Computed values

## tetragonal intermetallic ZrInSn2 (P4/mmm)
DFT (PBEsol) results
compression modulus: 81 GPa

## monoclinic Hg2Sn2As3Sb (C2)
DFT (r2SCAN) results
volume: 30.1 A^3/atom

## orthorhombic La2OSe2 (Ibam)
DFT (PBEsol) results
formation energy: -2.58 eV/atom

## tetragonal intermetallic TiAuIn2 (P4/mmm)
r²SCAN+SOC results
density of electronic states g(E) within roughly 0.4 eV on either side of the Fermi level: 0.525 states/eV per atom